PBE run on As1 Li1 Pb1 (P4_2/mmc) (remark: doubtful: it includes the strain energy of another functional's geometry) finished: ΔH_f = -0.21 eV/atom
r2SCAN+rVV10 run on Ga1 In1 S2 (P-6m2) finished: cell volume per atom = 23.8 A^3/atom